DFT results

With r2SCAN+rVV10, we obtain for the reaction O(surface) + 2 HCl(g) → 2 Cl(surface) + H2O(g) on initially bare rutile TiO2(110), after replacing 0.9 O per nm² by 2 Cl each (1.15 nm² cell) (remark: not checked against measurements; a rebuilt layer, which a real surface needn't reach; sensitive to the slab's thickness) a ΔEr averaged over coverage from 0 to this value of -1.35 eV. With HSE06//r2SCAN+rVV10, we obtain for the reaction HF(g) → HF(surface, split or whole) on reconstructed fluorinated monoclinic ZrO2(-111) surface bearing F, after adsorption of 3.0 HF/nm² (periodic surface cell, 1.33 nm² in area) (remark: not checked against measurements; a rebuilt layer, which a real surface needn't reach) a ΔEr averaged over coverage from 0 to this value of -0.66 eV and an average reaction energy from 1.5 per nm² to this coverage of -0.66 eV. Calculations on the reaction 1/2 F2(g) → F(surface) on F-adsorbed Al(111) (θ = 29.0 F/nm², initially adsorbate-free surface) (periodic surface cell, 0.83 nm² in area) with rev-vdW-DF2//r2SCAN+rVV10 (remark: r2SCAN+rVV10 missed its lab check; a rebuilt layer, which a real surface needn't reach) yield a ΔEr averaged over coverage from 0 to this value of -4.68 eV and an average reaction energy from 21.8 per nm² to this coverage of -5.03 eV. Calculations on the reaction 1/2 Br2(g) → Br(surface) on Br-adsorbed Cu(110) (θ = 1.4 Br/nm², initially adsorbate-free surface) (periodic surface cell, 0.72 nm² in area) with RPBE//r2SCAN+rVV10 (remark: r2SCAN+rVV10 missed its lab check) yield a ΔEr averaged over coverage from 0 to this value of -1.63 eV. With r2SCAN+rVV10, we obtain for the reaction O(surface) + 2 HBr(g) → 2 Br(surface) + H2O(g) on initially clean monoclinic HfO2(-111) with 3.1 × 10¹⁴ O atoms per cm² replaced, each by 2 Br atoms (periodic surface cell, 1.31 nm² in area) (remark: not checked against measurements) a ΔEr averaged over coverage from 0 to this value of -1.86 eV and an average reaction energy from 1.5 per nm² to this coverage of -1.35 eV. With RPBE//r2SCAN+rVV10, we obtain for the reaction H(surface) + HBr(g) → Br(surface) + H2(g) on Si(110):H, one H on each top Si atom, after substituting Br for 2.4 H per nm² (periodic surface cell, 1.25 nm² in area) (remark: r2SCAN+rVV10 missed its lab check on metals) a ΔEr averaged over coverage from 0 to this value of -0.56 eV and an average reaction energy from 0.8 per nm² to this coverage of -0.55 eV. Calculations on the reaction O(surface) + 2 HBr(g) → 2 Br(surface) + H2O(g) on originally adsorbate-free amorphous InGaZnO4 following oxygen-to-bromine exchange (6.0 O removed per nm², 2 Br added per O removed) (periodic surface cell, 1.16 nm² in area) with RPBE//r2SCAN+rVV10 (remark: not checked against measurements; a rebuilt layer, which a real surface needn't reach; one patch of a glass that a learned potential made) yield a ΔEr averaged over coverage from 0 to this value of -1.75 eV and an average reaction energy from 3.4 per nm² to this coverage of -1.74 eV. Calculations on the reaction NH2(surface) + HF(g) → F(surface) + NH3(g) on F-substituted GaN(0001) (2.9 NH2 replaced per nm², top Ga initially 75% NH2-capped and 25% NH3-capped) (periodic surface cell, 1.05 nm² in area) with r2SCAN+rVV10 (remark: not checked against measurements; the polar slab has an unscreened field) yield a ΔEr averaged over coverage from 0 to this value of -1.14 eV and an average reaction energy from 1.0 per nm² to this coverage of -1.07 eV. With RPBE//r2SCAN+rVV10, we obtain for the reaction N(g) → N(surface) on N-adsorbed Ni(100) (θ = 12.5 N/nm², initially adsorbate-free surface) (periodic surface cell, 0.96 nm² in area) (remark: r2SCAN+rVV10 missed its lab check; a lower structure may exist; a rebuilt layer, which a real surface needn't reach; its electronic state is in doubt; the slab may be too thin) a ΔEr averaged over coverage from 0 to this value of -4.94 eV. With r2SCAN+rVV10, we obtain for the reaction HF(g) → F(surface) + 1/2 H2(g) on Ge(100)-p(2×2) + 7.8 F/nm², adsorbed on the bare buckled-dimer surface (periodic surface cell, 1.28 nm² in area) (remark: this method missed its lab check on metals; a rebuilt layer, which a real surface needn't reach) a ΔEr averaged over coverage from 0 to this value of -0.88 eV. With HSE06//r2SCAN+rVV10, we obtain for the reaction 1/2 Cl2(g) → Cl(surface) on 2D MoS2 (one monolayer thick) after uptake of 8.6 Cl atoms per nm² (periodic surface cell, 1.40 nm² in area) (remark: not checked against measurements; a rebuilt layer, which a real surface needn't reach) a ΔEr averaged over coverage from 0 to this value of 0.37 eV and an average reaction energy from 2.9 per nm² to this coverage of 0.15 eV. Calculations on the reaction OH(surface) + HF(g) → F(surface) + H2O(g) on AlN(10-10), with one OH on each top Al and one H on each top N, after replacing 4.3 OH per nm² by F (periodic surface cell, 0.93 nm² in area) with r2SCAN+rVV10 (remark: not checked against measurements; the starting surface has a lower form) yield a ΔEr averaged over coverage from 0 to this value of -0.46 eV and an average reaction energy from 2.2 per nm² to this coverage of -0.46 eV. With r2SCAN+rVV10, we obtain for the reaction 1/2 H2(g) → H(surface) on H-adsorbed Mo(110) (θ = 7.2 H/nm², initially adsorbate-free surface) (periodic surface cell, 0.84 nm² in area) (remark: this method missed its lab check) a ΔEr averaged over coverage from 0 to this value of -0.84 eV and an average reaction energy from 4.8 per nm² to this coverage of -0.86 eV. Calculations on the reaction HF(g) → HF(surface, split or whole) on rearranged form of amorphous SiO2 with F, after adsorbing 1.4 HF per nm² (1.45 nm² cell) with HSE06//r2SCAN+rVV10 (remark: not checked against measurements; a rebuilt layer, which a real surface needn't reach; one patch of a glass that a learned potential made) yield a ΔEr averaged over coverage from 0 to this value of -0.78 eV and an average reaction energy from 0.7 per nm² to this coverage of -0.61 eV. Calculations on the reaction HCl(g) → Cl(surface) + 1/2 H2(g) on rearranged form of bare C54-TiSi2(001), after adsorbing 5.1 Cl per nm² (1.57 nm² cell) with rev-vdW-DF2//r2SCAN+rVV10 (remark: not checked against measurements; a rebuilt layer, which a real surface needn't reach) yield a ΔEr averaged over coverage from 0 to this value of -1.82 eV. With r2SCAN+rVV10, we obtain for the reaction 1/2 F2(g) → F(surface) on clean NiAl(110) surface after uptake of 4.3 F atoms/nm² (periodic surface cell, 0.92 nm² in area) (remark: this method missed its lab check; a rebuilt layer, which a real surface needn't reach) a ΔEr averaged over coverage from 0 to this value of -4.13 eV and an average reaction energy from 1.1 per nm² to this coverage of -4.24 eV. Calculations on the reaction OH(surface) + HCl(g) → Cl(surface) + H2O(g) on Si0.5Ge0.5(100), with OH on each dimer's Si and H on its Ge, on alternate sides of the row, after replacing 1.6 OH per nm² by Cl (1.23 nm² cell) with r2SCAN+rVV10 (remark: this method missed its lab check on metals; one random arrangement of the alloy) yield a ΔEr averaged over coverage from 0 to this value of -0.23 eV and an average reaction energy from 0.8 per nm² to this coverage of -0.23 eV. With RPBE//r2SCAN+rVV10, we obtain for the reaction 1/2 O2(g) → O(surface) on O-adsorbed Pt(111) (θ = 7.5 O/nm², initially adsorbate-free surface) (periodic surface cell, 0.80 nm² in area) (remark: r2SCAN+rVV10 missed its lab check; a rebuilt layer, which a real surface needn't reach; r2SCAN+rVV10's magnetism here may be an artefact) a ΔEr averaged over coverage from 0 to this value of -0.61 eV and an average reaction energy from 5.0 per nm² to this coverage of -0.59 eV. Calculations on the reaction HCl(g) → Cl(surface) + 1/2 H2(g) on Cl-adsorbed Ir(111) (θ = 15.7 Cl/nm², initially adsorbate-free surface) (periodic surface cell, 0.76 nm² in area) with RPBE//r2SCAN+rVV10 (remark: r2SCAN+rVV10 missed its lab check; a rebuilt layer, which a real surface needn't reach) yield a ΔEr averaged over coverage from 0 to this value of 0.24 eV. With HSE06//r2SCAN+rVV10, we obtain for the reaction HF(g) → HF(surface, split or whole) on reconstructed clean β-Ga2O3(010) surface after adsorption of 0.7 HF molecules per nm² (periodic surface cell, 1.37 nm² in area) (remark: not checked against measurements; a rebuilt layer, which a real surface needn't reach) a ΔEr averaged over coverage from 0 to this value of -2.24 eV. With rev-vdW-DF2//r2SCAN+rVV10, we obtain for the reaction O(surface) + 2 HCl(g) → 2 Cl(surface) + H2O(g) on initially clean bixbyite Y2O3(111) with 3.1 O atoms per nm² each replaced by 2 Cl (periodic surface cell, 1.94 nm² in area) (remark: not checked against measurements; a rebuilt layer, which a real surface needn't reach) a ΔEr averaged over coverage from 0 to this value of -2.91 eV and an average reaction energy from 1.5 per nm² to this coverage of -2.39 eV. With rev-vdW-DF2//r2SCAN+rVV10, we obtain for the reaction 1/2 O2(g) → O(surface) on O-adsorbed W(110) (θ = 1.2 O/nm², initially adsorbate-free surface) (periodic surface cell, 0.85 nm² in area) (remark: r2SCAN+rVV10 missed its lab check) a ΔEr averaged over coverage from 0 to this value of -4.31 eV. Calculations on the reaction O(surface) + F2(g) → 2 F(surface) + 1/2 O2(g) on rearranged form of amorphous Al2O3 with F, after replacing 0.9 O per nm² by 2 F each (1.11 nm² cell) with rev-vdW-DF2//r2SCAN+rVV10 (remark: not checked against measurements; one patch of a glass that a learned potential made) yield a ΔEr averaged over coverage from 0 to this value of -4.36 eV. Calculations on the reaction O(surface) + 2 HCl(g) → 2 Cl(surface) + H2O(g) on formerly bare NiO(100) after exchanging 0.7 O per nm² for Cl at 2 Cl per O (periodic surface cell, 1.38 nm² in area) with r2SCAN+rVV10 (remark: not checked against measurements) yield a ΔEr averaged over coverage from 0 to this value of -1.30 eV. With r2SCAN+rVV10, we obtain for the reaction 1/2 I2(g) → I(surface) on I-adsorbed Ag(111) (θ = 3.5 I/nm², initially adsorbate-free surface) (periodic surface cell, 0.86 nm² in area) (remark: this method missed its lab check) a ΔEr averaged over coverage from 0 to this value of -1.87 eV and an average reaction energy from 1.2 per nm² to this coverage of -1.88 eV. Calculations on the reaction NH2(surface) + 1/2 F2(g) → F(surface) + 1/2 N2(g) + H2(g) on β-Si3N4(0001) with 6.0 NH2 and 6.0 NH per nm², in which F has replaced 4.0 NH2 per nm² (periodic surface cell, 1.50 nm² in area) with rev-vdW-DF2//r2SCAN+rVV10 (remark: not checked against measurements) yield a ΔEr averaged over coverage from 0 to this value of -2.83 eV. With RPBE//r2SCAN+rVV10, we obtain for the reaction N(g) → N(surface) on clean RuAl(110) surface after uptake of 12.0 N atoms/nm² (periodic surface cell, 1.00 nm² in area) (remark: r2SCAN+rVV10 missed its lab check; a rebuilt layer, which a real surface needn't reach; r2SCAN+rVV10's magnetism here may be an artefact) a ΔEr averaged over coverage from 0 to this value of -4.97 eV. Calculations on the reaction HF(g) → F(surface) + 1/2 H2(g) on clean TiN(100) surface after uptake of 2.8 F atoms/nm² (periodic surface cell, 0.71 nm² in area) with RPBE//r2SCAN+rVV10 (remark: not checked against measurements) yield a ΔEr averaged over coverage from 0 to this value of -1.39 eV. Calculations on the reaction H(g) → H(surface) on H-adsorbed Pd(111) (θ = 7.6 H/nm², initially adsorbate-free surface) (periodic surface cell, 0.79 nm² in area) with RPBE//r2SCAN+rVV10 (remark: r2SCAN+rVV10 missed its lab check; its electronic state is in doubt; r2SCAN+rVV10's magnetism here may be an artefact) yield a ΔEr averaged over coverage from 0 to this value of -2.63 eV. Calculations on the reaction Cl(g) → Cl(surface) on Ru(0001) precovered with 1/4 ML O in hcp hollow sites (2×2) after adsorption of 11.9 Cl atoms per nm² (periodic surface cell, 1.01 nm² in area) with r2SCAN+rVV10 (remark: this method missed its lab check; a rebuilt layer, which a real surface needn't reach) yield a ΔEr averaged over coverage from 0 to this value of -2.76 eV. With rev-vdW-DF2//r2SCAN+rVV10, we obtain for the reaction 1/2 Cl2(g) → Cl(surface) on initially bare InP(110), after adsorbing 10.9 Cl per nm² (1.47 nm² cell) (remark: r2SCAN+rVV10 missed its lab check on metals; a rebuilt layer, which a real surface needn't reach) a ΔEr averaged over coverage from 0 to this value of -1.58 eV and an average reaction energy from 8.2 per nm² to this coverage of -1.46 eV. With RPBE//r2SCAN+rVV10, we obtain for the reaction HF(g) → F(surface) + 1/2 H2(g) on diamond (100) surface, initially bare with (2×1) symmetric dimers, with 7.9 × 10¹⁴ F atoms/cm² adsorbed (periodic surface cell, 1.01 nm² in area) (remark: r2SCAN+rVV10 missed its lab check on metals; r2SCAN+rVV10's magnetism here may be an artefact) a ΔEr averaged over coverage from 0 to this value of -0.78 eV.